SrCa2Ga (space group P4/mmm), (110) surface, 10.6 Å film
functional: HSE06 hybrid DFT
work function: 2.7 eV

(001)-oriented Mo6W5Ta surface (space group Immm, No. 71), thickness t = 13.4 Å
functional: r2SCAN meta-GGA
work function: 4.7 eV

(100)-oriented Al2AgCo surface (space group I-4m2, No. 119), thickness t = 5.5 Å
functional: DFT-LDA
work function: 4.7 eV

(11-20)-oriented WTa2 surface (space group P-3m1, No. 164), thickness t = 9.1 Å
functional: HSE06 hybrid DFT
work function: 4.8 eV

(110)-oriented Nb2Ta4C5 surface (space group C2/m, No. 12), thickness t = 13.5 Å
functional: HSE06 hybrid DFT
work function: 3.5 eV

(101)-oriented FeMn4Ta5 surface (space group P4/mmm, No. 123), thickness t = 8.9 Å
functional: r2SCAN meta-GGA
work function: 3.9 eV

(10-10)-oriented SnFrAs surface (space group P6_3mc, No. 186), thickness t = 14.6 Å
functional: r2SCAN meta-GGA
work function: 2.8 eV

(100)-oriented Cu2Pd5Hf surface (space group I4/mmm, No. 139), thickness t = 8.0 Å
functional: r2SCAN meta-GGA
work function: 4.5 eV

(110)-oriented Sc3Se surface (space group I-4, No. 82), thickness t = 7.8 Å
functional: HISS
remark: doubtful: the result may have an error that comes from the set-up or the analysis
work function: 2.7 eV

(010)-oriented Sn2AuCu2Ag surface (space group Cmcm, No. 63), thickness t = 18.9 Å
functional: HSE06 hybrid DFT
remark: doubtful
work function: 4.5 eV

(10-10)-oriented Sn6CuAu2Ni3 surface (space group P-3m1, No. 164), thickness t = 7.0 Å
functional: GGA-PBEsol
work function: 4.2 eV

WHfSi, film, in (100) orientation,, ~10 Å thick, outermost Hf replaced by Ta
functional: DFT-LDA
work function: 3.4 eV

(100)-oriented SnNi5 surface (space group Cmmm, No. 65), thickness t = 5.5 Å
functional: GGA-PBEsol
work function: 4.8 eV

(100)-oriented CuPr2O4 surface (space group I4/mmm, No. 139), thickness t = 7.8 Å
functional: GGA-PBEsol
work function: 3.1 eV

HfB2, (10-11) film, about 15 Å thick
functional: N12
work function: 4.0 eV

(100)-oriented ZnRh2Ir surface (space group I-4m2, No. 119), thickness t = 5.7 Å
functional: HSE06 hybrid DFT
work function: 5.0 eV